According to r2SCAN, SrRh2Ga3 [Cmcm, #63] has a ρ × λ (worst axis) of 24.2 ×10⁻¹⁶ Ω m².
At the r2SCAN level, YMgPt2Ga4 [Amm2, #38] shows a ρ × λ (worst axis) of 20.2 ×10⁻¹⁶ Ω m².
At the r2SCAN level, Zr6CoAu2 [P-62m, #189] shows a ρ × λ (worst axis) of 21.1 ×10⁻¹⁶ Ω m².
According to r2SCAN, Ti2Nb2Rh [I4/mmm, #139] has a ρ × λ (worst axis) of 24.6 ×10⁻¹⁶ Ω m².
At the r2SCAN level, FeNi3Al4 [P4/mmm, #123] shows a ρ × λ (worst axis) of 13.1 ×10⁻¹⁶ Ω m².
According to r2SCAN, TlMnSe2 [R-3m, #166] has a ρ × λ (worst axis) of 27.4 ×10⁻¹⁶ Ω m² and a current spin polarisation P of 84 %.
At the r2SCAN level, HfPt6Sn [P4/mmm, #123] shows a ρ × λ (worst axis) of 48.9 ×10⁻¹⁶ Ω m².
According to r2SCAN, LaNi4Zn2 [I4/mmm] has a ρ × λ (worst axis) of 22.7 ×10⁻¹⁶ Ω m².
According to r2SCAN, GdNiSn [Pnma, #62] has a ρ × λ (worst axis) of 36.2 ×10⁻¹⁶ Ω m².
At the r2SCAN level, Y6Ru2Cu [Immm, #71] shows a ρ × λ (worst axis) of 48.7 ×10⁻¹⁶ Ω m².
At the r2SCAN level, Ni9Sb2As [P4/mmm, #123] shows a ρ × λ (worst axis) of 14.1 ×10⁻¹⁶ Ω m² and a current spin polarisation P of 26 %.
At the r2SCAN level, La2Pt4P3 [I-4m2] shows a ρ × λ (worst axis) of 98.9 ×10⁻¹⁶ Ω m².
At the r2SCAN level, CuZrSnS4 [Imma] shows a ρ × λ (worst axis) of 46.8 ×10⁻¹⁶ Ω m².
According to r2SCAN, VCrCoIr [Pmmm, #47] has a ρ × λ (worst axis) of 22.4 ×10⁻¹⁶ Ω m².
According to r2SCAN, TiMnNi2Pt2Al2 [P-4m2] has a ρ × λ (worst axis) of 24.5 ×10⁻¹⁶ Ω m² and a current spin polarisation P of -3 %.
At the r2SCAN level, LaPdPtIn [R3m, #160] shows a ρ × λ (worst axis) of 23.4 ×10⁻¹⁶ Ω m².
At the r2SCAN level, PdAu6Sn [P-6m2, #187] shows a ρ × λ (worst axis) of 16.5 ×10⁻¹⁶ Ω m².
According to r2SCAN+rVV10, BaSc2Bi2 [I4/mmm, #139] has a ρ × λ (worst axis) of 35.8 ×10⁻¹⁶ Ω m² and a current spin polarisation P of 83 %.
According to r2SCAN, ZrPd5In4 [P4/mmm] has a ρ × λ (worst axis) of 25.7 ×10⁻¹⁶ Ω m².
At the r2SCAN level, YCo2BP [I4mm, #107] shows a ρ × λ (worst axis) of 19.8 ×10⁻¹⁶ Ω m².
According to r2SCAN, Ni15Zn4Ga [P4/mmm, #123] has a ρ × λ (worst axis) of 12.7 ×10⁻¹⁶ Ω m² and a current spin polarisation P of 23 %.
According to r2SCAN, Fe3Co2Ga3 [R3m, #160] has a ρ × λ (worst axis) of 19.6 ×10⁻¹⁶ Ω m² and a current spin polarisation P of 79 %.
At the r2SCAN level, Y3Mg3Pt2Al [P-62m] shows a ρ × λ (worst axis) of 29.9 ×10⁻¹⁶ Ω m².
At the r2SCAN level, V2FeRu [P4/mmm] shows a ρ × λ (worst axis) of 9.33 ×10⁻¹⁶ Ω m² and a current spin polarisation P of 6 %.